First-principles data

[rev-vdW-DF2] HCOOH adsorbed on Cl-precovered Rh(211) with 5.6 Cl atoms per nm², A = 1.07 nm² (remark: this method missed its lab check on clean surfaces): adsorption energy (negative values indicate binding) = -0.56 eV, E_ads − E_ads(clean surface), positive if weaker = 0.43 eV
[TASK on r2SCAN+rVV10 geometries] zero-bias junction of w-AlN(0001) with Ti-terminated TiN(111) on both sides, 8 cation planes thick, rock-salt TiN strained to fit the film, abrupt single-domain model, with 1 N added for each outermost cation at its top interface (remark: not checked against measurements; an electrode reconstructed; such voltages were far off in lab checks, mostly with the wrong sign): V_built-in (top-electrode minus bottom-electrode electron barrier, zero electric displacement) = 1.14 V
[r2SCAN + T-matrix and Boltzmann transport] 4H-SiC in P63mc, Cl on C's site, 4H polytype, hexagonal (h) C site, charge -1, no free-carrier scattering, averaged over directions (remark: this method missed its lab check on dopants that give free carriers; the defect's scattering is probably a little low): defect density required to reduce the lattice thermal conductivity by 10% at 300 K = 4.9e+18 cm^-3, defect density required to reduce the lattice thermal conductivity by 50% at 300 K = 1e+20 cm^-3
[HSE06 on r2SCAN geometries] amorphous In-Ga mixed oxide with a molar In-to-Ga ratio of 3:1, O atom (bonded to 2 In and 1 Ga; 2.21 Å from the defect) at an O vacancy holding two H (charge +2; as one H on metal and a hydroxyl; the missing O was bonded to 2 In and 2 Ga; nearest metals Ga at 1.8 Å, In at 2.4 Å, Ga at 2.4 Å, In at 2.4 Å and Ga at 3.4 Å) (remark: such values missed their lab check; a learned potential made the glass): ¹⁷O quadrupolar coupling constant C_Q = 6.86 MHz